Computed values

Calculations on W3MoSe4Te4 in No. 25 with GLLB-SC (remark: doubtful) yield a harmonic mean of the directional hole effective masses of 0.533 m_0.
With DFT-PBEsol, we obtain for NiAs-type MgTe (+2% (10-10) biaxial strain) a harmonic mean of the directional hole effective masses of 0.312 m_0, an energy relative to the unstrained structure of 5.424 meV per atom and a half-trace of the in-plane stress tensor (compression negative) of 1.673 GPa.
With DFT (LDA), we obtain for CuSbCl4 in No. 10 (remark: doubtful) a harmonic mean of the directional hole effective masses of 1.048 m_0.
Calculations on Ca2ZrSnO6 in P4/mmm with DFT-PBE (remark: doubtful) yield a harmonic mean of the directional hole effective masses of 1.407 m_0.
With DFT (LDA), we obtain for AlIn3O6 in R-3 (R3 order with 12% unlike pairs) (remark: doubtful) a harmonic mean of the directional hole effective masses of 1.343 m_0.
With DFT-PBE, we obtain for ZnCdSn2O6 in No. 8 (remark: doubtful) a harmonic mean of the directional hole effective masses of 2.054 m_0.
Calculations on WMo3S3Te5 in No. 6 (external pressure of 2 GPa) with rev-vdW-DF2 (remark: doubtful) yield a harmonic mean of the directional hole effective masses of 1.936 m_0.
With DFT-PBEsol, we obtain for wurtzite-derived ZnSiN2 (uniaxial [001] strain of -2%) a harmonic mean of the directional hole effective masses of 1.086 m_0, an energy relative to the unstrained structure of 5.281 meV per atom and a stress along the uniaxial loading direction (positive for tension) of -7.785 GPa.
With DFT (LDA), we obtain for BaCaF2Cl2 in No. 99 a harmonic mean of the directional hole effective masses of 1.361 m_0, an arithmetic mean of the Voigt and Reuss shear moduli of 26.52 GPa, a VRH Young's modulus of 69.75 GPa, a stiffness matrix element C11 of 98.19 GPa and a stiffness matrix element C12 of 37.33 GPa.
Calculations on CuNbO3 in R-3c (-3% uniaxial strain along [11-20], other dimensions held) with DFT-PBE (remark: doubtful) yield a harmonic mean of the directional hole effective masses of 2.493 m_0.
Calculations on Mo4SSe7 in P3m1 (-1.5% biaxial strain in the (0001) plane) with GFN1-xTB (tight binding) (remark: doubtful: it relaxed to a cell whose proportions differ from the given one's by over 8%) yield a harmonic mean of the directional hole effective masses of 1.514 m_0, an energy relative to the unstrained structure of 4.492 meV per atom and a half-trace of the in-plane stress tensor (compression negative) of -2.476 GPa.
With DFT-PBEsol, we obtain for LaInV2O8 in I-4m2 (remark: doubtful) a harmonic mean of the directional hole effective masses of 1.703 m_0.
With DFT (LDA), we obtain for B3 AlSb a harmonic mean of the directional hole effective masses of 0.177 m_0. In experiments on it, the hole mass is 0.4 m_e (zincblende, 300 K).
With DFT-PBE, we obtain for SrCaTi2O6 in No. 123 (lattice fixed to that of BaCaTi2O6) (remark: doubtful) a harmonic mean of the directional hole effective masses of 1.209 m_0.
With DFT-r2SCAN, we obtain for ZnInAlO4 in No. 74 ([100]–[001] shear strain: +2.25%) (remark: doubtful) a harmonic mean of the directional hole effective masses of 1.554 m_0.
Calculations on GeSi2N4 in No. 11 with revPBE+D3(BJ) yield a harmonic mean of the directional hole effective masses of 1.133 m_0.